Task: estimate the DFT (r2SCAN) result for tetragonal As4CoIr3La2 (space group P-4m2, #115).
Answer: nearest-neighbour Ir–As distance 2.46 Å, nearest-neighbour Co–As distance 2.51 Å and nearest-neighbour La–As distance 3.25 Å

Q: What does DFT (r2SCAN) give for orthorhombic GaNSiY4 (space group Cmcm, #63)?
A: The nearest-neighbour Y–N distance is 2.29 Å, the nearest-neighbour Y–Ga distance is 2.97 Å and the nearest-neighbour Y–Si distance is 2.98 Å.

Task: estimate the r²SCAN+rVV10 result for Sr2Y3Te6 (space group C2/m).
Answer: nearest-neighbour Y–Te distance 3.08 Å and nearest-neighbour Sr–Te distance 3.26 Å

Q: What does DFT (r2SCAN) give for hexagonal Co3FeNb2 (space group P6_3/mmc, #194)?
A: The nearest-neighbour Fe–Co distance is 2.39 Å and the nearest-neighbour Nb–Co distance is 2.70 Å.

Task: estimate the DFT (r2SCAN) result for hexagonal InSi3Zr5 (space group P6_3/mcm, #193).
Answer: nearest-neighbour Zr–Si distance 2.73 Å, nearest-neighbour Zr–In distance 2.84 Å and nearest-neighbour spacing d(Zr–Zr) 2.87 Å

Q: What does DFT (r2SCAN) give for hexagonal C2GaNb4Zn (space group P-6m2, #187)?
A: The nearest-neighbour Nb–C distance is 2.17 Å, the nearest-neighbour Nb–Ga distance is 2.83 Å and the nearest-neighbour Nb–Zn distance is 2.85 Å.

Task: estimate the DFT (r2SCAN) result for monoclinic Cu3LiO6Ru2 (space group C2/m, #12).
Answer: nearest-neighbour Cu–O distance 1.82 Å, nearest-neighbour Ru–O distance 2.00 Å and nearest-neighbour Li–O distance 2.08 Å

Task: estimate the DFT (r2SCAN) result for HfCoNiSi2 (space group I-4m2).
Answer: nearest-neighbour Co–Si distance 2.24 Å, nearest-neighbour Ni–Si distance 2.24 Å and nearest-neighbour Hf–Si distance 2.88 Å